crystal, space group, case, theory, remark, result
Cd5STe4, R3m, -, PET-OMAD-S (machine-learned potential), -, volume per atom 32.2 Å^3/atom
TiTaW2, Cmm2, -, EAM (force field), -, volume per atom 16.8 Å^3/atom
PdNiGe2, P21/m, "(010) surface, 3.5 Å thick", vdW-DF, doubtful: it includes the strain energy of another functional's geometry, surface formation energy 0.75 J/m^2
Ru2Pt2NiAl5, P4mm, "neutral Pt vacancy (next to 8 Al, 5 Pt and 1 Ru), 40-site supercell, all Δμ = 0 relative to the elemental phases", r2SCAN, doubtful: it includes the strain energy of another functional's geometry, E_f 1.93 eV
Ga2Al2Sb3As, Fmm2, -, PBEsol, -, mean interatomic distance between arsenic and its 4 nearest neighbouring atoms 2.484 Å
InGaS3, R32, "(10-10) surface, 3.7 Å thick", PET-MAD-S 1.6 (machine-learned potential), -, surface formation energy 0.07 J/m^2
zinc-blende AlP, F-43m, "(110) surface, 17.5 Å film", HSE06@PBE, -, electron affinity (EA) 4.29 eV
Ag2Al3, P-3m1, -, r2SCAN, -, "near-Fermi-level density of states (DOS, window half-width ≈ 0.4 eV) 0.262 states/eV per atom"